Calculated properties

| crystal | symmetry | case | theory | remark | result |
|---|---|---|---|---|---|
| surface decomposition of SiFCH3* to SiCH3* + F* on the Si termination of TiSi2(111) in the C54 phase | - | - | RPBE//rev-vdW-DF2 | not checked against measurements | reaction energy at infinite separation of the adsorbed species 0.23 eV |
| zinc-blende boron nitride | - | point defect Al_B, with 1 × 10²⁰ cm⁻³ of charge-neutral defects | HSE06 (partly with r2SCAN force constants) + T-matrix and Boltzmann transport | the same calculation in r2SCAN missed its lab check | drop in κ_lat at T = 300 K 47 %; thermal resistivity increment ΔW (300 K) 0.98 m K/kW |
| wurtzite gallium(III) nitride | P63mc | V_Ga–F_N complex, charge +1, spin 1, about Cs symmetry, nucleus: Ga with 4 N at 1.92 to 1.95 Å, 1.92 Å from the atom with the most spin, mean of 2 alike | PBEsol on HSE06 geometries | the ground state is unsure; the isotropic part lacks core polarization | Fermi contact term for ⁶⁹Ga -42.1 MHz; ⁶⁹Ga anisotropic hyperfine parameter b (A∥ = a + 2b) -0.94 MHz |
| a-Si3N4 slab terminated by NH2 (4.3 nm⁻²) and NH (4.3 nm⁻²) | - | reaction Ru(tmm)(CO)3 → Ru(tmm)(CO)2* + CO (Ru(tmm)(CO)3 = tricarbonyl(trimethylenemethane)ruthenium) at a full inhibitor layer of 1,2,4-triazole (bound by triazole + NH2* → C2H2N3* + NH3; 3.4 per nm²), supercell area of 1.16 nm² | HSE06-D3(BJ)//r2SCAN+rVV10 | not checked against measurements; a higher saddle may lie on the way; its edge-sharing tetrahedra may be unusually reactive; one patch of a glass that a learned potential made; the slab has a lower form | surface reaction barrier starting from the adsorbed state 2.02 eV |
| cyclo[CH2CH2CH2CH2CH2]_ads → cyclo[CH2CH2CH2CH2CH]_ads + H_ads at the iridium (111) surface | - | - | r2SCAN+rVV10//rev-vdW-DF2 | the same calculation in rev-vdW-DF2 missed its lab check | ETS − EIS, with the adsorbed reactant as initial state 0.56 eV; transition-state energy relative to the gas-phase reactant -0.25 eV |
| monoclinic zirconium oxide | P21/c | point defect Ti_Zr, charge -2, spin 1, about C1 symmetry, nucleus: O with 3 Zr at 2.12 to 2.18 Å and 1 Ti at 2.35 Å, 2.35 Å from the atom with the most spin | DD-PBE0 on HSE06 geometries | - | isotropic ¹⁷O HFCC 0.77 MHz; axial component of the ¹⁷O hyperfine tensor, (A∥ − A_iso)/2 0.74 MHz; ¹⁷O quadrupole coupling constant 0.76 MHz; site spin magnetisation (Voronoi-cell integration) 0.032 electrons |
| α-cristobalite SiO2(101) with 4.9 single silanols per nm² | - | reaction O-Si(nPr)(OMe)2* + H2O + H2O → O-Si(nPr)(OH)(OMe)* + MeOH + H2O (co-reactant's ligand exchange; following O-H* + Si(nPr)(OMe)3 → O-Si(nPr)(OMe)2* + MeOH; the grafted Si is bonded to one O of the surface), 1.63 nm² cell | ωB97M-V//r2SCAN+rVV10 with a CCSD(T) cluster correction | not checked against measurements | adsorption energy of both molecules together, before reaction, negative if bound -1.11 eV; energy change on going from the separated reactants to the separated products 0.10 eV; E(adsorbed products) − E(separated reactants), before desorption -0.89 eV; total desorption energy of the two gaseous products 1.00 eV |
| diamond cubic silicon | Fd-3m | point defect Be_i, charge +2, atom: Si with 4 Si at 2.38 Å and 1 Be at 2.40 Å, 2.4 Å from the defect | r2SCAN ΔSCF | such values missed their lab check; one k-point can split like atoms by about 0.3 eV; the frozen core may make Si's shifts 10 to 20% too large | Si 2p core-electron binding energy shift (ΔCEBE) relative to the pristine lattice 0.95 eV; initial-state term of ΔEB(Si 2p) (defective minus perfect crystal) 0.98 eV; final-state contribution to the Si 2p core-level shift relative to the perfect crystal -0.03 eV |
| Ru(0001) at full monolayer H* coverage on fcc sites | - | reaction BuSH → SH* + C4H9* (BuSH = butanethiol), supercell area of 1.01 nm² | optB88-vdW//r2SCAN+rVV10 | not checked against measurements | ΔE_rxn (separated reactants → adsorbed products, surface annealed) 0.10 eV |
| the reaction H2O* + I* → HI* + OH* on Si-terminated TaSi2(10-12) | - | - | optB88-vdW//rev-vdW-DF2 | not checked against measurements; the surface itself rearranges | reaction energy at infinite separation of the adsorbed species 0.57 eV |
| α-gallia | - | point defect F_O | HSE | - | distance between F and its nearest neighbor Ga in the +1 charge state 2.03 Å; off-center displacement of F (charge state +1) 0.13 Å |
| gas-phase reaction SiCl3(CH2CH2CH3) + Si(NH2)(OSiH3)3 → Si(OSiH3)3(NHSiCl2(CH2CH2CH3)) + HCl | - | second reactant: a molecular model of an amino group on oxide; surface modeled: silicon oxynitride | transition-state theory with Eckart tunneling on PBE0-D3(BJ)//ωB97X-D3(BJ) | not checked against measurements | common logarithm of the high-pressure limiting rate coefficient in cm³ molecule⁻¹ s⁻¹ at 100 °C -25.0; common logarithm of the high-pressure limiting rate coefficient in cm³ molecule⁻¹ s⁻¹ at 200 °C -23.6; common logarithm of the high-pressure limiting rate coefficient in cm³ molecule⁻¹ s⁻¹ at 300 °C -22.7; common logarithm of the high-pressure limiting rate coefficient in cm³ molecule⁻¹ s⁻¹ at 400 °C -22.0 |
| amorphous Al2O3 with 7.2 F per nm² | - | HfCl4 adsorbed, 1.11 nm² cell | transition-state theory on r2SCAN+rVV10 | not checked against measurements; includes a rearrangement of the surface; one patch of a glass that a learned potential made; the slab has a lower form | Arrhenius E_des for intact molecular desorption at 250 °C 1.47 eV; log₁₀ of the Arrhenius prefactor for desorption of the intact molecule, in s⁻¹, at 250 °C 17.9; log10 k_des (k_des in s⁻¹) for desorption of the intact molecule at 150 °C 0.3; log10 k_des (k_des in s⁻¹) for desorption of the intact molecule at 250 °C 3.7; log10 k_des (k_des in s⁻¹) for desorption of the intact molecule at 350 °C 6.0; log10 k_des (k_des in s⁻¹) for desorption of the intact molecule at 450 °C 7.6 |
| gaseous P(OMe) | - | name: methoxophosphorus | ωB97M-V//ωB97X-D3(BJ) | - | P 3p AO contribution to the ionized MO (vertical ionization) 79 %; O 2p AO contribution to the ionized MO (vertical ionization) 18 %; r.m.s. radius of the orbital that loses an electron on vertical ionisation 1.5 Å |
| second transition state in the aqueous cleavage of the Si-N bond of Si(NH2)3-N(SiH3)2 (a cluster model of silicon nitride) by acid hydrolysis with H3O⁺ | - | 3 further explicit waters, etchant at 1 mol/L, associative path; at this point: 3 H transfers | B3LYP-D4/C-PCM | - | d(Si–N) for the bond to the leaving group 1.768 Å; absolute value of the imaginary frequency 482 cm-1 |
| cyclo-BBB adsorbed on Mo(321) | - | - | rev-vdW-DF2 | - | shortest B-Mo distance (adsorbate B, surface Mo) 2.20 Å; maximum B–B bond distance in the adsorbate 1.69 Å |
| gas-phase dissociation BMe2(SiCl3) → BMe(SiCl3) + CH3 | - | - | r2SCAN-D4//ωB97X-D3(BJ) | not checked against measurements | D_0 4.03 eV |
| gas-phase dissociative ionization e⁻ + HfCpCl → HfCl⁺ + Cp + 2 e⁻ | - | - | r2SCAN-D4//ωB97X-D3(BJ) | not checked against measurements; a ground state's spin is unsure | thermodynamic threshold (T = 0 K) 11.55 eV |
| Σ9 (221)[1-10] symmetric tilt grain boundary in CsCl-type RhAl | - | - | r²SCAN | not checked against measurements | grain boundary energy 1.575 J/m²; excess volume per unit area 0.45 Å |
| dissociative attachment process e + AlClBr → Cl + AlBr⁻ in the gas phase | - | - | r2SCAN-D4//ωB97X-D3(BJ) | not checked against measurements | thermodynamic threshold (T = 0 K) 2.90 eV |
| aqueous conversion of [VOF4(H2O)]⁻ (distorted octahedral, singlet) to [VOF4]⁻ (square pyramidal, singlet) | - | water in the balanced reaction taken as liquid | r2SCAN-D4/SMD//B3LYP-D4 with no outer waters | not checked against measurements | ΔG°(25 °C) -4.6 kJ mol⁻¹ |
| isolated W atom on suspended pristine graphene | - | saddle-point geometry for through-sheet diffusion | r2SCAN+rVV10 | - | magnitude of z relative to the sheet midplane 0.49 Å; Bader charge on the W atom 1.68 e; μ_W (Hirshfeld) 0.75 μ_B; N↑ − N↓ 0 μ_B; distance of closest approach between W and C atoms 1.92 Å; energy required to deform the sheet 13.49 eV |
| pristine Cu(111) | - | tetrakis(dimethylamido)hafnium adsorbed on a full inhibitor layer of 2,2,6,6-tetramethyl-3,5-heptanedione (enol) (bound by Hthd → C11H19O2* + ½ H2; 1.3 per nm²), less one molecule per cell,, supercell area of 1.48 nm² | transition-state theory on r2SCAN+rVV10 | not checked against measurements; with estimated vibrations | Arrhenius E_des for intact molecular desorption at 250 °C 1.81 eV; log₁₀ of the Arrhenius prefactor for desorption of the intact molecule, in s⁻¹, at 250 °C 22.3; log10 k_des (k_des in s⁻¹) for desorption of the intact molecule at 150 °C 0.7; log10 k_des (k_des in s⁻¹) for desorption of the intact molecule at 250 °C 4.9; log10 k_des (k_des in s⁻¹) for desorption of the intact molecule at 350 °C 7.6 |
| CH2CH(ads) → CH2(ads) + CH(ads) on ε-TaN(10-11) (N termination) | - | - | r2SCAN+rVV10//rev-vdW-DF2 | not checked against measurements | reaction energy at infinite separation of the adsorbed species -0.57 eV |
| reaction Al(CH3CH(CH2)CH3)(Me-amd)* → Al(CH3CH(CH2)CH3)* + Me-amd* on Al-terminated RuAl(100) | - | Me-amd: N,N'-dimethylacetamidinate | harmonic transition-state theory on optB88-vdW//rev-vdW-DF2 | the same calculation in rev-vdW-DF2 missed its lab check on barriers | log10(kf/s⁻¹) at 200 °C 5.9; log10(kf/s⁻¹) at 300 °C 7.4; log10(kf/s⁻¹) at 400 °C 8.4 |
| IGZO (InGaZnO4) | P2/m | Zn_Ga–Ga_Zn complex, cation-ordered supercell, global-minimum configuration found per charge state | HSE | the supercell may bias an open shell's anisotropy; not checked against measurements | lowest of the three principal elastic dipole components, charge +1, Fermi level pinned to the VBM (positive = lattice dilation) 0.5 eV; elastic dipole tensor, middle principal component, q = +1, EF at VBM, positive if the defect expands the lattice 1.6 eV; highest principal component of the elastic dipole tensor, P_max (charge state +1, Fermi level at the valence band maximum, positive for expansion of the host) 8.2 eV |
| free pair of neutral iron and cesium atoms | - | lowest state found, E(AB) − E(A) − E(B) | scalar-relativistic r2SCAN | not checked against measurements | pair interaction energy at an interatomic distance of 0.3 Å 8777.7 eV; pair interaction energy at an interatomic distance of 0.35 Å 5920.7 eV; pair interaction energy at an interatomic distance of 0.4 Å 4152.4 eV; pair interaction energy at an interatomic distance of 0.45 Å 2966.5 eV; pair interaction energy at an interatomic distance of 0.5 Å 2117.6 eV; pair interaction energy at an interatomic distance of 0.6 Å 1141.5 eV |
| copper incorporated substitutionally at one lattice site 5.2 Å into ferromagnetic nickel from its (100) surface | - | - | r2SCAN+rVV10 on rescaled rev-vdW-DF2 geometries | the same calculation in rev-vdW-DF2 missed its lab check on pure metals | E_sub (Cu from Cu(s), Ni to FM Ni(s)) 0.20 eV |
| Ca+Hf co-substituted AlN in the zinc blende structure (cation site fractions: Ca 12.5%, Hf 12.5%) | - | fully relaxed Al36Ca6Hf6N48 supercell, one special quasi-random structure | r2SCAN+rVV10 | - | effective coordination of Al atoms 3.9; d_mean(Al), bond length 1.911 Å; effective coordination of Hf atoms 4.0; d_mean(Hf), bond length 2.038 Å; effective coordination of Ca atoms 4.0; d_mean(Ca), bond length 2.258 Å |
| reaction Cu(dmap)2* → Cu(CH3N(CH3)CH2CH(CH2)O)(dmap)* + H* on Al-terminated θ-CuAl2(001) precovered with 3.8 CH3 per nm² | - | 1.83 nm² cell, dmap: 1-dimethylamino-2-propoxide | optB88-vdW//rev-vdW-DF2 | the same calculation in rev-vdW-DF2 missed its lab check on clean surfaces' barriers; the surface itself rearranges; the layer rearranges into a higher form than its reference, and a lower one may exist; the search may have missed a lower arrangement of the layer | ETS − EIS, with the adsorbed reactant as initial state 1.54 eV; transition-state energy relative to the gas-phase reactant -3.30 eV |
| CuAl2-type dimolybdenum boride | - | at the r2SCAN equilibrium geometry | r²SCAN | the lattice has imaginary phonons at 295 K in one or more functionals | ballistic conductance per unit area across the (001) plane 1.06 ×10¹⁵ S/m²; ballistic conductance per unit area across the (100) plane 0.881 ×10¹⁵ S/m²; ballistic conductance per unit area across the (110) plane 0.931 ×10¹⁵ S/m²; ballistic conductance per unit area across the (101) plane 1.01 ×10¹⁵ S/m²; ballistic conductance per unit area across the (111) plane 1.00 ×10¹⁵ S/m² |
| wurtzite Al0.67Sc0.33N with substitutional Mg on 12.5% of cations, charge-compensated by N vacancies on 4.17% of the N sublattice | - | stress-free, one Al26Sc16Mg6N46 SQS, homogeneous ferroelectric reversal along the path through the layered-hexagonal nonpolar reference | r²SCAN | - | Psp (half the switching charge along c) 83.6 μC/cm2 |